La3PSe2 (Immm, No. 71), (001) surface plane, 19.2 Å film
functional: r²SCAN
surface energy: 0.79 J/m²

Cr2B (I4/mcm), (100) surface, 5.1 Å film
functional: PET-OMat-S (machine-learned potential)
surface energy: 4.07 J/m²